| crystal | system | method | remark | infrared intensity I$_{⊥}$ (per cell, field perpendicular to the surface plane) [km/mol] |
|---|---|---|---|---|
| a-InGaZnO$_{4}$ with 6.9 surface OH sites per nm² | band of the C-C stretch of CH3 bonded to C (mixed with the rock of CH3 bonded to C; the 2nd highest in wavenumber of 3 such; one mode per cell) at the reacting site before the step O-H* + O-SiH2(NHtBu)* → (O)2SiH2* + tBuNH2 (earlier: SiH2(NHtBu)2 binds at O-H and loses NHtBu as tBuNH2), slab model with a cell area of 1.2 nm² | rev-vdW-DF2 | not checked against measurements; one small patch, and a learned potential made the glass | 0.0 |
| Si(110) with adsorbed H covering the rest of the surface | band of the Si-H stretch of SiH bonded to three Si (2 modes per cell) at the reacting site before the step SiH3* → SiH* + H2(g) (at two bonded surface atoms (Si-SiH3 and Si-H)), slab model with a cell area of 1.3 nm² | r2SCAN+rVV10 | not checked against measurements | 17 |
| hydroxylated α-Al2O3(0001), with 15.3 bridging OH per nm² | band of the C-H stretch of CH2 bonded to two C (the lower in wavenumber of 2 such; one mode per cell) at the reacting site after the step Ru(chd)(CO)3 → Ru(chd)(CO)2* + CO (chd = 1,3-cyclohexadiene), 1.4 nm² cell | rev-vdW-DF2 | not checked against measurements; the product may have lower forms | 2.1 |
| a-SiO$_{2}$ with 4.1 surface OH sites per nm² | band of the rock of CH3 bonded to C (mixed with the C-C stretch of CH2 bonded to C and Si; wag of CH2 bonded to C and Si; one mode per cell) at the reacting site after the step O-H* + O-Si(nPr)Cl2* → (O)2Si(nPr)Cl* + HCl (earlier: Si(nPr)Cl3 binds at O-H and loses Cl as HCl), slab model with a cell area of 1.5 nm² | rev-vdW-DF2 | not checked against measurements; one small patch, and a learned potential made the glass; the product may have lower forms | 0.0 |
| hydroxylated monoclinic HfO2(001), with 7.6 bridging OH per nm² | band of the bend of OH bonded to two Hf (mixed with the antisymmetric Hf-O stretch of OH bonded to two Hf; the 5th highest in wavenumber of 5 such; one mode per cell) at the reacting site before the step O-H* + HfCl4 → O-HfCl3* + HCl, 1.1 nm² cell | DFT-PBEsol | not checked against measurements; less sure, as it couples to atoms that were held | 0.6 |
| Ru(0001) with 0.25 ML of O in hcp hollows, (2×2) | band of the skeletal bend at CH bonded to two C and Ru (mixed with the antisymmetric Ru-C stretch of CH bonded to two C and Ru; 4 modes per cell) at the reacting site after the step RuCp2 → Ru(C5H5)* + C5H5*, slab model with a cell area of 1.0 nm² | DFT-PBEsol | not checked against measurements; the product may have lower forms | 0.1 |
| clean Ge(001)-2×1 | band of the Si-H stretch of SiH bonded to two Cl and Ge (one mode per cell) at the reacting site after the step SiH2Cl2(g) → SiHCl2* + H* (at the two atoms of one dimer (bare Ge and bare Ge)), 2.6 nm² cell | rev-vdW-DF2 | not checked against measurements; the product may have lower forms | 0.7 |
| hydroxylated wurtzite ZnO(0001), with 5.6 bridging OH per nm² | band of the Mo-O stretch of OH bonded to Mo and Zn (mixed with the skeletal bend at Zn bonded to four O; one mode per cell) at the reacting site after the step O-H* + MoO2Cl2 → O-MoO2Cl* + HCl, 1.1 nm² cell | DFT-PBEsol | not checked against measurements; the slab has an unscreened polarization field; the product may have lower forms | 0.0 |
| β-Si$_{3}$N$_{4}$(0001) with NH$_{2}$ and NH coverages of 6.0 and 6.0 nm⁻² | band of the Si-N stretch of NH2 bonded to Ru and Si (mixed with the motion of the slab's own bonds; one mode per cell) at the reacting site after the step Ru(dmbd)(CO)3 → Ru(dmbd)(CO)2* + CO (dmbd = 2,3-dimethylbutadiene), slab model with a cell area of 1.5 nm² | r2SCAN+rVV10 | not checked against measurements; the product may have lower forms | 40 |
| Mo(110) (clean) | band of the antisymmetric deformation of CH3 bonded to N (the lower in wavenumber of 2 such; 2 modes per cell) at the reacting site before the step NMe2* → MeN=CH2* + H* (earlier: NMe2 is adsorbed alone), slab model with a cell area of 1.1 nm² | r2SCAN+rVV10 | not checked against measurements | 0.0 |
| Ir(111) (clean) | band of the antisymmetric Si-C stretch of CH3 bonded to Si (mixed with the rock of CH3 bonded to Si; 2 modes per cell) at the reacting site before the step SiMe3* → SiMe2* + Me* (earlier: SiMe3(NMe2) dissociates at its bond to NMe2), slab model with a cell area of 1.0 nm² | rev-vdW-DF2 | not checked against measurements | 0.2 |
| Rh(111) (clean) | band of the antisymmetric Ti-Cl stretch of Cl bonded to Rh and Ti (one mode per cell) at the reacting site before the step TiCl3* → TiCl2* + Cl* (earlier: TiCl4 dissociates at its bond to Cl), slab model with a cell area of 1.0 nm² | DFT-PBEsol | not checked against measurements | 0.1 |